Crystal & Space group & Theory & Result \\
\hline
NaSi2O4(OH)·H2O & Fdd2 & an optimally tuned hybrid (PBE-based) & calculated lowest direct band gap minus fundamental band gap from the optimally tuned hybrid 0.02 eV; SR exact-exchange weight from optimal tuning 36.5 %; spread of the WF selected for tuning 1.36 Å² \\
NaLi3TiO4 & Fmm2 & an optimally tuned hybrid (PBE-based) & calculated lowest direct band gap minus fundamental band gap from the optimally tuned hybrid 0.36 eV; SR exact-exchange weight from optimal tuning 28.4 %; spread of the WF selected for tuning 1.02 Å² \\
monoclinic potassium bisulfate & P2$_1$/c & an optimally tuned hybrid (PBE-based) & calculated lowest direct band gap minus fundamental band gap from the optimally tuned hybrid 0.02 eV; SR exact-exchange weight from optimal tuning 38.8 %; spread of the WF selected for tuning 1.94 Å² \\
cubic Cs$_2$PbHgF$_6$ & Fm-3m & an optimally tuned hybrid (PBE-based, with a spin-orbit correction) & calculated lowest direct band gap minus fundamental band gap from the optimally tuned hybrid 0.89 eV \\
hexagonal K$_2$ZrSiO$_5$ & P6$_3$/mmc & an optimally tuned hybrid (PBE-based, with a spin-orbit correction) & calculated lowest direct band gap minus fundamental band gap from the optimally tuned hybrid 0.00 eV \\
double perovskite Sr$_2$InSbO$_6$ & - & an optimally tuned hybrid (PBE-based, with a spin-orbit correction) & calculated lowest direct band gap minus fundamental band gap from the optimally tuned hybrid 0.05 eV \\
trigonal calcium silicon nitride & P3$_1$21 & an optimally tuned hybrid (PBE-based) & calculated lowest direct band gap minus fundamental band gap from the optimally tuned hybrid 0.41 eV; SR exact-exchange weight from optimal tuning 24.6 %; spread of the WF selected for tuning 2.61 Å² \\
tetragonal CsAuBr3 perovskite & - & an optimally tuned hybrid (PBE-based, with a spin-orbit correction) & calculated lowest direct band gap minus fundamental band gap from the optimally tuned hybrid 0.03 eV \\
Na2Ca2(CO3)3 & Amm2 & an optimally tuned hybrid (PBE-based) & calculated lowest direct band gap minus fundamental band gap from the optimally tuned hybrid 0.00 eV; SR exact-exchange weight from optimal tuning 38.2 %; spread of the WF selected for tuning 2.05 Å² \\
tetragonal Ba$_2$OTe & P4/nmm & an optimally tuned hybrid (PBE-based, with a spin-orbit correction) & calculated lowest direct band gap minus fundamental band gap from the optimally tuned hybrid 0.00 eV \\
tetragonal lithium nitridovanadate & I-42m & an optimally tuned hybrid (PBE-based) & calculated lowest direct band gap minus fundamental band gap from the optimally tuned hybrid 0.23 eV; SR exact-exchange weight from optimal tuning 17.7 %; spread of the WF selected for tuning 1.59 Å² \\
tetragonal Ba$_3$TiS$_5$ & I4/mcm & an optimally tuned hybrid (PBE-based, with a spin-orbit correction) & calculated lowest direct band gap minus fundamental band gap from the optimally tuned hybrid 0.00 eV \\
cubic cesium lead bromide & Pm-3m & an optimally tuned hybrid (PBE-based, with a spin-orbit correction) & calculated lowest direct band gap minus fundamental band gap from the optimally tuned hybrid 0.00 eV \\
rhombohedral Li$_6$MgHfO$_6$ & R3 & an optimally tuned hybrid (PBE-based, with a spin-orbit correction) & calculated lowest direct band gap minus fundamental band gap from the optimally tuned hybrid 0.00 eV \\
SrY2Se4 & P2/m & an optimally tuned hybrid (PBE-based, with a spin-orbit correction) & calculated lowest direct band gap minus fundamental band gap from the optimally tuned hybrid 0.00 eV \\
rhombohedral Ba$_3$Ta$_2$O$_8$ & R-3m & an optimally tuned hybrid (PBE-based, with a spin-orbit correction) & calculated lowest direct band gap minus fundamental band gap from the optimally tuned hybrid 0.05 eV \\
orthorhombic lithium aluminum disulfide & Pna2$_1$ & an optimally tuned hybrid (PBE-based) & calculated lowest direct band gap minus fundamental band gap from the optimally tuned hybrid 0.07 eV; SR exact-exchange weight from optimal tuning 39.2 %; spread of the WF selected for tuning 1.84 Å² \\
tetragonal Ba$_2$MgF$_6$ & I4/mmm & an optimally tuned hybrid (PBE-based, with a spin-orbit correction) & calculated lowest direct band gap minus fundamental band gap from the optimally tuned hybrid 0.03 eV \\
rhombohedral lithium hexafluorophosphate & R-3 & an optimally tuned hybrid (PBE-based) & calculated lowest direct band gap minus fundamental band gap from the optimally tuned hybrid 0.00 eV; SR exact-exchange weight from optimal tuning 49.0 %; spread of the WF selected for tuning 2.24 Å² \\
rhombohedral Tl$_3$AsS$_3$ & R3m & an optimally tuned hybrid (PBE-based, with a spin-orbit correction) & calculated lowest direct band gap minus fundamental band gap from the optimally tuned hybrid 0.00 eV \\